{"compound": "Ti2AsSe2", "space_group": "R-3m, no. 166", "method": "r2SCAN+rVV10", "exfoliation energy [meV/Å²]": 24.1, "exfoliation energy [meV/atom]": 53, "layer states at Fermi level [per eV per atom]": 0.49, "layer work function [eV]": 5.32, "layer thickness between outermost nuclei [Å]": 6.05}
{"compound": "wurtzite ZnTe", "system": "Co(Zn)", "method": "r2SCAN+rVV10 with HSE06 band edges", "unpaired electrons (charge 0)": 3, "unpaired electrons (charge -1)": 2}
{"compound": "BaLa2ZnS5(101)", "space_group": "I4/mcm, no. 140", "system": "terminated by half a plane of S over S and La", "method": "DFT-r2SCAN", "surface energy [J/m2]": 0.70}
{"compound": "Bi2OSe2", "space_group": "P4/nmm, no. 129", "system": "Bi vacancy (V(Bi)) diffusion, ion charge: 3, path: the easiest", "method": "r2SCAN+rVV10 on a learned potential's paths", "migration barrier [eV]": 0.71}